Calculated properties

Calculations on a Hg(Ag) center (site 2 of 3) in AgInNi2 [P-6m2, no. 187] (1 of 9 replaced) with r²SCAN yield a density of states within about 0.4 eV of the Fermi energy of 0.896 states/eV per atom.
Calculations on a vanadium substitutional on scandium in 2H-CuO2Sc [P6_3/mmc, no. 194] (1 of 8 replaced) with r²SCAN yield an a of 3.191 Å, a c of 11.36 Å, an average distance from the dopant site to its 6 nearest neighbors of 2.051 Å and a relative change in mean atomic volume of -1.498 %.
Calculations on a (001) film of Co3PtNi2 (about 10 Å thick, with Fe for the outermost Co) with HISS (remark: doubtful: the run may have ended in a false, metastable or unconverged electronic or spin state) yield a density of states within about 0.2 eV of the Fermi energy of 0.213 states/eV per atom, a spin polarisation of the electronic states near the Fermi level of 3.34 % and a largest local magnetic moment (spin contribution) of 3.420 Bohr magnetons.
With GGA-PBEsol, we obtain for the (11-20) surface of MgInVCl6 [P312] (6.3 Å film) an IP of 5.53 eV.
Calculations on AlCo6Ge [P4/mmm, no. 123] with r²SCAN yield a density of states within about 0.4 eV of the Fermi energy of 0.589 states/eV per atom, a spin polarisation of the electronic states near the Fermi level of -45.82 % and a largest local magnetic moment (spin contribution) of 1.977 Bohr magnetons.
With HSE, we obtain for the (0001) facet of Ga2Mg [P6_3/mmc, no. 194] (film thickness 13.6 Å) a work function of 4.55 eV.
Calculations on Ca substituting for Sr in Sr3Ni4Cu4 [I-42m] (1 in 9) with r²SCAN yield a substitution energy E_sub of -0.15 eV.
Calculations on a neutral V(Ga) center (site 3 of 5) in As2Ga5InP4 [Pm, no. 6] (supercell size: 24 atoms, reference: pure elements) with PET-MAD-S 1.6 (machine-learned potential) yield an energy of formation of 2.98 eV.
Calculations on a neutral V(Ni) center in Ni2O5P [Fddd, no. 70] (supercell size: 32 atoms, reference: pure elements) with r²SCAN yield an energy of formation of 4.83 eV.
Calculations on CCoRh2Sc [P4/mmm, no. 123] with r²SCAN yield a density of states within about 0.4 eV of the Fermi energy of 0.372 states/eV per atom.
Calculations on CoMoRhTa [Fmmm, no. 69] with GAM yield a density of states within about 0.4 eV of the Fermi energy of 0.951 states/eV per atom and a mixing energy relative to Mo2RhCo and Ta2RhCo in the Pmmm structure of -10.89 meV per atom.
Calculations on a neutral V(Mg) center (site 2 of 3) in LaMg9Y2 [C2/m, no. 12] (supercell size: 36 atoms, reference: pure elements) with OFR2 (remark: doubtful: it includes the strain energy of another functional's geometry) yield an energy of formation of 1.03 eV.
With r²SCAN, we obtain for a neutral V(C) center (next to 6 Ti) in Al2C4TaTi5 [P-3m1, no. 164] (48-atom host supercell) a density of states within about 0.4 eV of the Fermi energy of 0.372 states/eV per atom.
With BEEF-vdW, we obtain for Rb2NaMnO4 [P21/m] a computed E_gap (HOMO-LUMO) of 1.465 eV.
With r²SCAN, we obtain for a neutral V(Sr) center in Cu4Ge3SnSr2 [P-4m2, no. 115] (30-atom host supercell) a density of states within about 0.4 eV of the Fermi energy of 0.428 states/eV per atom.
Calculations on a (010)-oriented film of InRuZr (~12 Å thick ({001} of the parent tetragonal lattice), outermost In replaced by Ga) with GGA-PBEsol yield a work function of 3.36 eV.
With GGA-PBEsol, we obtain for a (100)-oriented film of Bi3La (~9 Å thick ({110} of the parent tetragonal lattice), outermost Bi replaced by Sb) a density of states within about 0.2 eV of the Fermi energy of 0.627 states/eV per atom.
Calculations on AuBa2Cu [Amm2, no. 38] with SCAN+rVV10 yield a density of states within about 0.2 eV of the Fermi energy of 0.700 states/eV per atom and a mean magnitude of the group velocity on the Fermi surface of 4.303 10⁵ m/s.
With DFT-LDA, we obtain for CuGa2Sc2 [P4/mbm, no. 127] (remark: doubtful: it includes the strain energy of another functional's geometry) a ΔHf of -0.53 eV per atom.
With r2SCAN+rVV10, we obtain for a neutral V(Te) center (3-fold site) in BiGeTe3 [P-1, no. 2] (30-atom host supercell) a density of states within about 0.4 eV of the Fermi energy of 0.416 states/eV per atom.
Calculations on La4Ni3Pb4 [R3, no. 146] with vdW-DF-cx yield a density of states within about 0.4 eV of the Fermi energy of 0.784 states/eV per atom.
Calculations on AsAuC2Ti4 [P-6m2, no. 187] with PET-OMat-S (machine-learned potential) yield an elastic modulus C44 of 72.46 GPa, a ν (Hill average) of 0.309, a polycrystalline longitudinal elastic wave velocity vl of 5.810 km s⁻¹, a polycrystalline shear wave velocity of 3.056 km s⁻¹ and a θD from elastic constants of 425.4 K.
Calculations on a neutral Fe vacancy (14-fold site) in ZrFe3Ge2 [P63/mmc] (36-atom cell) with r2SCAN+rVV10 yield a density of states within about 0.4 eV of the Fermi energy of 0.632 states/eV per atom, a spin polarisation of the electronic states near the Fermi level of -9.23 % and a largest local magnetic moment (spin contribution) of 2.848 Bohr magnetons.
With r²SCAN, we obtain for ordered MgSe0.5S0.5 [P-4m2, no. 115] a bulk modulus of 55 GPa.
Calculations on a neutral V(Co) center in CoMgZr [Cmcm, no. 63] (36-atom host supercell) with HSE12s yield a density of states within about 0.4 eV of the Fermi energy of 0.463 states/eV per atom.
With GGA-PBEsol, we obtain for AlB2N2P [I-4m2, no. 119] a Hill shear modulus of 165.4 GPa, an E_Hill of 395.3 GPa, an elastic modulus C11 of 468.8 GPa and an elastic modulus C12 of 34.16 GPa.
With MN12-SX, we obtain for Mg3Zr [P4/mmm, no. 123] a density of states within about 0.4 eV of the Fermi energy of 0.530 states/eV per atom.
Calculations on the (100) facet of SbScTe [Pnma, no. 62] (film thickness 15.0 Å) with HSEsol (remark: doubtful: this k-mesh is coarse for a metal) yield a work function of 4.91 eV.
Calculations on the (100) facet of AlAu3Pd4 [I4/mmm, no. 139] (film thickness 6.1 Å) with GGA-PBEsol yield a computed electronic band gap of 0.00 eV.
Calculations on an In(Ge) center in Ba2GeP2 [P2_1/c, no. 14] (1 of 8 replaced) with HSE yield a computed largest eigenvalue gap in the neighborhood of the Fermi level of 0.526 eV, a computed E_gap (HOMO-LUMO) of 0.526 eV, a net spin magnetization integrated over the cell of 1 Bohr magnetons and a largest local magnetic moment (spin contribution) of 0.088 Bohr magnetons.
With BEEF-vdW, we obtain for the (001) facet of AlGe2La [Cmcm, no. 63] (film thickness 9.4 Å) a work function of 3.80 eV.
Calculations on a Ga(Cd) center in CdSe3TeZn3 [R3m, no. 160] (1 of 4 replaced) with HSE (remark: doubtful: it includes the strain energy of another functional's geometry) yield a substitution energy E_sub of 1.34 eV.